DFT (r2SCAN) predicts that the (010) surface plane of Y<sub>3</sub>BiO<sub>7</sub> (yttrium bismuth oxide) (P-1) (terminated by 3 O over Y, from the bulk band edges) has an electron affinity of 4.23 eV. DFT (r2SCAN) predicts that the (0001) surface plane of NiTa<sub>3</sub>S<sub>6</sub> (nickel tantalum sulfide) (P6<sub>3</sub>22) (terminated by Ni over 3 S) has a work function Φ of 3.99 eV.